First-principles data

D019 TiCo3 in P63/mmc, (10-10) surface, 8.7 Å film by BEEF-vdW (remark: doubtful: it includes the strain energy of another functional's geometry) -> γ_surf 2.4 J/m²
PbSn2S2Se in Cmc21, (100) surface, 11.3 Å film by OFR2 (remark: doubtful: it includes the strain energy of another functional's geometry) -> γ_surf 0.1 J/m²